{"compound": "trigonal Al₂InP₂As", "space_group": "P3m1", "system": "(11-20) face, 6.0 Å film", "method": "HSE06@PBE", "electron affinity [eV]": 4.72}
{"compound": "rhombohedral MgCdSSe", "space_group": "R3m", "system": "(11-20) face, 8.3 Å film", "method": "LDA", "electron affinity [eV]": 4.16}
{"compound": "Ga3AsSb2", "space_group": "P3m1", "system": "(11-20) surface, 8.5 Å film", "method": "PBEsol", "electron affinity [eV]": 4.01}
{"compound": "SnBiSbTe4", "space_group": "R3m", "system": "sheet, 1 layer", "method": "r2SCAN+rVV10", "remark": "doubtful", "electron affinity [eV]": 4.30}
{"compound": "tetragonal thorium oxide selenide (ThOSe)", "space_group": "P4/nmm", "system": "(100) face, 10.0 Å film", "method": "r2SCAN+rVV10", "electron affinity [eV]": 2.72}
{"compound": "gamma-phosphorus(V) nitride", "system": "(100) face, 5.2 Å film", "method": "LAK", "electron affinity [eV]": 4.67}
{"compound": "tetragonal Si₅C", "space_group": "I-4m2", "system": "(100) face, 3.6 Å film, hydrogen-capped", "method": "r2SCAN", "electron affinity [eV]": 3.32}
{"compound": "monoclinic tin silicide SnSi₂", "space_group": "C2/m", "system": "(100) face, 12.3 Å film, hydrogen-capped", "method": "revPBE", "electron affinity [eV]": 3.77}
{"compound": "A-type yttrium(III) oxide", "system": "(11-20) face, 5.5 Å film", "method": "PBE", "electron affinity [eV]": 1.67, "lab value": "Y2O3 (Ia-3): electron affinity = 1.84 eV"}
{"compound": "LiBC", "space_group": "P63/mmc", "system": "(11-20) surface, 4.1 Å film", "method": "r2SCAN", "electron affinity [eV]": 3.43}
{"compound": "AlGaO3", "space_group": "R3c", "system": "(11-20) surface, 9.8 Å film", "method": "PBEsol+D3(BJ)", "electron affinity [eV]": 4.85}
{"compound": "Sb₂Se₂Te", "system": "neutral selenium vacancy (3-fold site) in a sheet, under +1.5% of biaxial strain in its plane, 35-atom cell", "method": "HSE03", "remark": "doubtful", "electron affinity [eV]": 4.26}
{"compound": "hexagonal boron monophosphide (BP)", "space_group": "P-6m2", "system": "two-dimensional (2D) nanosheet, 2 layers", "method": "LAK", "remark": "doubtful", "electron affinity [eV]": 4.40}
{"compound": "ZnSrPF", "system": "(100) thin film, about 8 Å thick", "method": "HSE06@PBE", "electron affinity [eV]": 2.38}
{"compound": "příbramite (copper antimony diselenide)", "system": "(010) face, 10.1 Å film", "method": "r2SCAN", "electron affinity [eV]": 4.45, "lab value": "CuSbSe2 (Pnma): electron affinity = 3.84 eV (hydrazine solution-processed film, from valence band edge plus gap)"}
{"compound": "orthorhombic silicon dioxide (SiO₂)", "space_group": "Pna2₁", "system": "(100) face, 5.1 Å film", "method": "PBE+D4", "electron affinity [eV]": 1.90, "lab value": "SiO2 (amorphous): electron affinity = 0.9 eV (300 K, approximate)"}